Mo at the [1$\bar{1}$0]-tilt Σ11 (113) symmetric grain boundary in fcc Ir, on Ir sites, solute coverage 2.72 atoms/nm² | PBEsol + Landauer transport (remark: the same calculation in r2SCAN missed its lab check on pure metals' clean boundaries; the solute hardly binds there; the solute's site lies off the boundary plane; may not be converged) | specific resistance added to the clean boundary's: 0.11 fΩ m² | specific resistance: 0.388 fΩ m² | mean electron reflection probability: 44.3 % | Landauer conductance per area: 1.141 ×10¹⁵ S/m²
clean (010)-oriented NiSi surface (Pnma convention, b shorter than a and c), O atom (bonded to Ru, and to Ni of the surface) of intact adsorbed RuO4, 0.89 nm⁻² coverage | r2SCAN ΔSCF on r2SCAN+rVV10 geometries (remark: its lab check passed, but had no case like this; the thin slab distorts; the surface is metastable, as it has a lower form; partly dissociated, with a bond stretched by over 18%; at best metastable, as a reacted form is lower) | core-level O 1s binding energy (from the Fermi level, calibrated to one measured line): 528.99 eV
YAl3N4 in Cm, B on Y's site, an ordered alloy | HSE06 hybrid DFT | distance from the B atom to its nearest neighbour, N (charge +2): 1.58 Å | displacement of the B atom from the lattice site (charge +2): 0.35 Å | distance from the B atom to its nearest neighbour, N (charge 0): 1.50 Å | displacement of the B atom from the lattice site (charge 0): 0.55 Å
SiH$_2$* -> SiH* + H* on IrSi(011) with Si termination, in the b < a < c setting | harmonic transition-state theory on rev-vdW-DF2 (remark: this method missed its lab check on barriers; no saddle, as the path falls straight to the products) | log10 of the forward rate constant in s⁻¹ (200 °C): 8.3 | log10 of the forward rate constant in s⁻¹ (300 °C): 9.0 | log10 of the forward rate constant in s⁻¹ (400 °C): 9.6 | log10 of the backward rate constant in s⁻¹ (300 °C, per site at unit coverages): 9.1
amorphous HfO2 with 6.7 OH per nm², (benzene)(1,3-cyclohexadiene)ruthenium adsorbed, 1.19 nm² cell, gas at 10 Pa | transition-state theory on HSE06-D3(BJ)//r2SCAN+rVV10 (remark: not checked against measurements; one patch of a glass that a learned potential made) | log10 of the equilibrium fractional coverage by the intact molecule, ignoring reactions (250 °C): -0.3
CH3CH2CH3 adsorbed on Sc/Si-terminated ScSi(010) (axes c < a < b) | optB88-vdW//rev-vdW-DF2 (remark: the same calculation in rev-vdW-DF2 missed its lab check on binding energies; the program warned about an electronic state) | harmonic free energy of adsorption at 10 Pa (200 °C): 0.62 eV | harmonic free energy of adsorption at 10 Pa (300 °C): 0.85 eV | harmonic free energy of adsorption at 10 Pa (400 °C): 1.09 eV
amorphous TiO2 with 4.1 OH per nm², reaction O-H* + Ru(EtCp)2 → O-Ru(EtCp)* + EtCpH (Ru(EtCp)2 = bis(ethylcyclopentadienyl)ruthenium), 1.46 nm² cell, gas at 10 Pa | transition-state theory on r2SCAN+rVV10 (remark: this method missed its lab check on sticking probabilities; one patch of a glass that a learned potential made) | log10 of the net rate per site in s⁻¹, ignoring competing reactions (150 °C): -10.0 | log10 of the net rate per site in s⁻¹, ignoring competing reactions (250 °C): -7.2 | log10 of the net rate per site in s⁻¹, ignoring competing reactions (350 °C): -5.7 | log10 of the net rate per site in s⁻¹, ignoring competing reactions (450 °C): -5.0
gaseous Zr(vinyl)Cl3, name: trichloro(vinyl)zirconium | r2SCAN-D4//ωB97X-D3(BJ) (remark: not checked against measurements) | vertical ionization energy: 10.05 eV | adiabatic ionization energy: 9.17 eV | vertical electron affinity: 0.73 eV | adiabatic electron affinity: 1.33 eV | anion vertical detachment energy: 1.70 eV
gaseous N(OH), name: hydroxonitrogen | r2SCAN-D4//ωB97X-D3(BJ) (remark: not checked against measurements) | vertical ionization energy: 10.54 eV | adiabatic ionization energy: 9.95 eV
Al(C2H5) adsorbed on Al-terminated RuAl(100) | RPBE//rev-vdW-DF2 (remark: the same calculation in rev-vdW-DF2 missed its lab check) | formation energy (against Al(s), CH4(g) and H2(g)): 2.33 eV
gaseous Al(allyl), name: (allyl)aluminium | ωB97M-V//ωB97X-D3(BJ) | ground-state spin multiplicity: 1
fully H-covered 4H-SiC(0001) (one adatom on each surface Si site), surface Si atom (bonded to 3 C, and to O of the adsorbate; level with the adsorbate-free surface's top heavy atom) beside reacted N2O (split into N2 (with no bond to the surface) and OH (with H from the slab, on Si)), 1.02 nm⁻² coverage | r2SCAN+rVV10 (remark: other products may be lower) | shortest bond length Si-C: 1.87 Å | longest bond length Si-C: 1.88 Å | bond length Si-O (to the adsorbate): 1.64 Å
TiN(111) with a complete O monolayer at the would-be N positions and 1/3 ML of H bound to O, C atom (in C6H19N2Si, which has no bond to the surface; bonded to 3 H and Si; C-Si 1.84 Å) of reacted SiMe2(NMe2)2 (turned into C6H19N2Si (with H from the slab, with no bond to the surface)), 1.08 nm⁻² coverage | RPBE ΔSCF on r2SCAN+rVV10 geometries (remark: not checked against measurements; an idealized termination; other products may be lower; the hole is probably overscreened in this small cell; a charge-transfer final state, so the main line may lie higher) | core-level C 1s binding-energy shift (relative to C bonded to 3 H and Si in gaseous SiMe2(NMe2)2, after adding the adsorbate-free surface's work function): -0.44 eV
MoOCl$_4$ adsorbed on non-crystalline SiO$_2$ after drying, with strained, exposed Si atoms and 1.4 free OH per square nanometre, adsorbed as the whole molecule, 0.69 per square nanometre | r2SCAN+rVV10 (remark: one small patch, and a learned potential made the glass; the surface is metastable, as it has a lower form; at best metastable, as a reacted form is lower in r2SCAN+rVV10) | deformation energy of the surface: 1.30 eV | deformation energy of the adsorbate: 0.67 eV | interaction energy of the deformed adsorbate and surface: -2.85 eV | nonlocal dispersion term of the adsorption energy: -0.40 eV | zero-point energy change on adsorption: 0.03 eV | highest harmonic wavenumber of the adsorbate: 1033 cm-1
wurtzite AlN co-doped with Zn (8.33% of cation sites) and Si (8.33% of cation sites), (0001) layer biaxially strained by +1%, one quasi-random Al$_{40}$Zn$_4$Si$_4$N$_{48}$ structure, one polar domain | DFT-LDA (remark: not checked against measurements) | elastic constant C11: 369 GPa | elastic constant C12: 129 GPa | elastic constant C13: 111 GPa | elastic constant C33: 340 GPa | elastic constant C44: 113 GPa
the gas-phase dissociation Mo(CO)2(PMe3) → Mo(CO)(PMe3) + CO | B2GP-PLYP-D3(BJ)//ωB97X-D3(BJ) (remark: not checked against measurements; spin-contaminated) | bond dissociation energy at 0 K: 2.93 eV